{"compound": "SrPtCu", "space_group": "P6̄m2, No. 187", "system": "on the lattice of SrPtZn", "method": "mBEEF", "theoretical bandgap energy [eV]": 0.00}